{"compound": "Ag2BeSiSe4", "space_group": "I-4", "system": "(101) surface", "method": "DFT-r2SCAN", "surface energy γ [J/m2]": 0.4}
{"compound": "(011̄1)-oriented Hf₃Pd₂CuInSn₂ surface", "space_group": "P3m1", "method": "DFT-r2SCAN", "surface energy γ [J/m2]": 1.7}
{"compound": "(101)-oriented ScAsS surface", "space_group": "P4/nmm", "method": "DFT-r2SCAN", "surface energy γ [J/m2]": 0.6}
{"compound": "Ti2Sn3TaSe3S3", "space_group": "P63", "system": "(0001) surface", "method": "r²SCAN+rVV10", "surface energy γ [J/m2]": 0.4}
{"compound": "(011̄2)-oriented Mg₈Si₇PoF₄₈ surface", "space_group": "R3̄", "method": "DFT-r2SCAN", "remark": "perhaps lowered by a distortion", "surface energy γ [J/m2]": 0.8}
{"compound": "(0001)-oriented Ru₃Zn₂ surface", "space_group": "P3̄m1", "method": "DFT-r2SCAN", "surface energy γ [J/m2]": 0.8}
{"compound": "SrNb2Se4", "space_group": "Pbcm", "system": "(010) surface", "method": "r²SCAN+rVV10", "remark": "may be polar", "surface energy γ [J/m2]": 1.1}
{"compound": "(111)-oriented WMoPt₄ surface", "space_group": "Pmmm", "method": "DFT-r2SCAN", "surface energy γ [J/m2]": 2.5}
{"compound": "(110)-oriented Rb₂GeW₃O₁₂ surface", "space_group": "P4₃32", "method": "DFT-r2SCAN", "surface energy γ [J/m2]": 0.8}
{"compound": "(111)-oriented Sr₃Al₂N₄ surface", "space_group": "Pnna", "method": "r²SCAN+rVV10", "surface energy γ [J/m2]": 1.3}
{"compound": "(211)-oriented calcium boride surface", "space_group": "Pm3̄m", "method": "DFT-r2SCAN", "surface energy γ [J/m2]": 2.4}
{"compound": "(011)-oriented WSi surface", "space_group": "Pnma", "method": "DFT-r2SCAN", "surface energy γ [J/m2]": 2.3}
{"compound": "(100)-oriented K₂Hf₃Pd₉As₃P₄ surface", "space_group": "P2₁/m", "system": "alternative termination", "method": "r²SCAN+rVV10", "surface energy γ [J/m2]": 0.9}
{"compound": "Ta2WO3", "space_group": "P4/mmm", "system": "(001) surface", "method": "DFT-r2SCAN", "surface energy γ [J/m2]": 1.9}
{"compound": "Mg3NiGa3", "space_group": "C2/m", "system": "(113) surface, no spin", "method": "DFT-r2SCAN", "surface energy γ [J/m2]": 0.9}
{"compound": "(101̄1)-oriented NbFeSn surface", "space_group": "P6̄2m", "method": "DFT-r2SCAN", "surface energy γ [J/m2]": 1.5}
{"compound": "(331)-oriented ReIr₇ surface", "space_group": "Fm3̄m", "method": "DFT-r2SCAN", "surface energy γ [J/m2]": 3.0}
{"compound": "(0001)-oriented carbonyl sulphide surface", "space_group": "R3m", "method": "r²SCAN+rVV10", "surface energy γ [J/m2]": 0.2}
{"compound": "(101̄4)-oriented Ta₃VP₄ surface", "space_group": "P6₃/mmc", "method": "DFT-r2SCAN", "surface energy γ [J/m2]": 2.3}
{"compound": "(001)-oriented Li₁₂Ag₁₂Cu₁₀Se₃I₃₂ surface", "space_group": "P2", "method": "r²SCAN+rVV10", "surface energy γ [J/m2]": 0.1}
{"compound": "(010)-oriented SmDyAl₂O₆ surface", "space_group": "Pmn2₁", "system": "alternative termination", "method": "DFT-r2SCAN", "surface energy γ [J/m2]": 1.7}
{"compound": "Co4PtB3", "space_group": "I4/mcm", "system": "(102) surface", "method": "DFT-r2SCAN", "surface energy γ [J/m2]": 1.9}
{"compound": "(013)-oriented Nb₆O surface", "space_group": "Fddd", "method": "DFT-PBEsol", "surface energy γ [J/m2]": 2.3}
{"compound": "(101̄0)-oriented Tc₃Ni surface", "space_group": "P6₃/mmc", "system": "without spin polarization", "method": "DFT-r2SCAN", "surface energy γ [J/m2]": 2.8}
{"compound": "(101)-oriented BaSrScGaSnO₃ surface", "space_group": "P4/nmm", "method": "DFT-PBEsol", "surface energy γ [J/m2]": 0.7}
{"compound": "(310)-oriented BaSnAs₂ surface", "space_group": "I4̄2d", "method": "r²SCAN+rVV10", "surface energy γ [J/m2]": 0.7}
{"compound": "(001)-oriented MgHg₂CdTe₄ surface", "space_group": "I4̄2m", "method": "r²SCAN+rVV10", "surface energy γ [J/m2]": 0.2}
{"compound": "(111)-oriented BaPdAl surface", "space_group": "P2₁3", "method": "DFT-r2SCAN", "surface energy γ [J/m2]": 0.8}
{"compound": "(114)-oriented hafnium zirconate surface", "space_group": "I4₁/a", "method": "DFT-r2SCAN", "surface energy γ [J/m2]": 1.3}
{"compound": "Al3RuO6", "space_group": "R32", "system": "(10-14) surface", "method": "DFT-r2SCAN", "surface energy γ [J/m2]": 1.8}
{"compound": "(310)-oriented Sc₄Ge₃ surface", "space_group": "I4̄3d", "method": "DFT-r2SCAN", "surface energy γ [J/m2]": 1.5}
{"compound": "(100)-oriented RhHfF₇ surface", "space_group": "P2₁/c", "method": "DFT-r2SCAN", "surface energy γ [J/m2]": 0.7}